DFT results

formula & case & theory & remark & standard deviation of the complete electron paramagnetic resonance line shape from hyperfine coupling to indium, gallium and hydrogen nuclei [mT] & RMS field spread σ$_{B}$ of the whole In, Ga and H EPR hyperfine pattern about its center of gravity (largest single-nucleus contribution excluded) [mT] & normalized participation ratio of the spin density (~170-atom cell) \\
\hline
InGaZnO$_{4}$ (amorphous, quench rate = 270 K/ps) & O vacancy (charge +1; the missing O was bonded to 3 In and 1 Ga; nearest metals In at 1.5 Å, In at 2.1 Å, In at 2.4 Å, Ga at 2.8 Å and In at 3.6 Å) & r²SCAN & not checked against measurements; a learned potential made the glass; this form is never the stable one in HSE06 & 235.3 & 118.0 & 0.049 \\